Simulation summary

formula, space group, method, result
C12H13NO4, P-1, r2SCAN+rVV10, elastic stiffness constant C44 6.4 GPa; elastic stiffness constant C55 8.0 GPa; elastic stiffness constant C66 7.5 GPa; elastic stiffness constant C14 2.5 GPa; elastic stiffness constant C15 3.8 GPa; elastic stiffness constant C16 5.3 GPa
Cs₂F₄OPo, Cmcm, r2SCAN shifted to the HSE06 gap with spin–orbit coupling, photon energy at which the direct absorption coefficient reaches 1 μm⁻¹ 5.72 eV; calculated onset energy in excess of the band gap Eg 0.00 eV; photon energy at which the direct absorption coefficient reaches 10 μm⁻¹ 5.88 eV; α_dir(589 nm) 0.00 per μm; η_max of an ideal 0.5 μm thick solar cell (direct transitions only) 0.0 %
C11H11N3O2, Cc, r2SCAN with spin–orbit coupling, SOC-induced valence-band spin splitting 0.00 meV; spin-splitting energy ΔE (CB) 0.00 meV
TcTiW, Cmcm, DFT (r2SCAN), mean Bader charge on titanium atoms 1.33 e; mean Bader charge on tungsten atoms -0.21 e; mean Bader charge on technetium atoms -1.12 e
Bi₂HfSb₂Zr₃, P3m1, r2SCAN+rVV10, shear modulus G 46.4 GPa; tensile modulus 120 GPa; Poisson ratio 0.29; theoretical density 9.13 g/cm^3; B 97.0 GPa; universal anisotropy index A^U 1.9
C₁₃H₈CuF₃N₂Se, C2/m, r2SCAN+rVV10, Bader volume averaged over N sites 13.6 Å^3; Bader volume averaged over H sites 6.8 Å^3; Bader volume averaged over Cu sites 14.5 Å^3; Bader volume averaged over C sites 9.6 Å^3; Bader volume averaged over Se sites 31.4 Å^3; Bader volume averaged over F sites 16.2 Å^3
GeIrLaSi, Cmcm, DFT (r2SCAN), occupation n_4s per Ge atom 1.4; normalized first moment of the occupied Ge 4s projected density of states about EF -8.80 eV; occupation n_4p per Ge atom 2.8; normalized first moment of the occupied Ge 4p projected density of states about EF -3.03 eV; occupation n_3p per Si atom 2.7; normalized first moment of the occupied Si 3p projected density of states about EF -3.75 eV
Eu₃I₈Pb, P3m1, r2SCAN+rVV10, mean atomic volume 43.2 Å³/atom
AgAuSr, P-6m2, DFT (r2SCAN), imaginary dielectric function ε2 (interband only) at 0.5 eV 44; imaginary dielectric function ε2 (interband only) at 0.75 eV 19; imaginary dielectric function ε2 (interband only) at 1 eV 6.8; imaginary dielectric function ε2 (interband only) at 1.25 eV 5.9; imaginary dielectric function ε2 (interband only) at 1.5 eV 13; imaginary dielectric function ε2 (interband only) at 2 eV 14
AlGe, Imm2, DFT (r2SCAN), 3p-projected local density of states at the Fermi level per eV per aluminum atom 0.096; 4s-projected local density of states at the Fermi level per eV per germanium atom 0.017; 4p-projected local density of states at the Fermi level per eV per germanium atom 0.25
C17H15N5O2, P1, r2SCAN+rVV10, DOS effective mass md* of the conduction band 11 m0; effective density of states in the conduction band at room temperature 9.5e+20 cm^-3; ΔE to next CB 1.07 eV; hole density-of-states effective mass 23 m0; effective density of states in the valence band at room temperature 2.8e+21 cm^-3; energy separation between the two highest valence bands 0.24 eV
TiZn₆Zr₅, Cmmm, DFT (r2SCAN), 4d-projected local density of states at the Fermi level per eV per zirconium atom 0.27; 3d-projected local density of states at the Fermi level per eV per titanium atom 0.40; 3d-projected local density of states at the Fermi level per eV per zinc atom 0.004
NaCuBr4, P21/c, r2SCAN+rVV10, mean atomic volume 26.7 Å³/atom
Ge₃LaNi₅, Cmcm, DFT (r2SCAN), mean atomic volume 14.8 Å³/atom
Sc3Co7B2, R-3m, DFT (r2SCAN), mean atomic volume 12.0 Å³/atom
La2Rh7, P63/mmc, DFT (r2SCAN), mean Bader charge on lanthanum atoms 1.51 e; mean Bader charge on rhodium atoms -0.43 e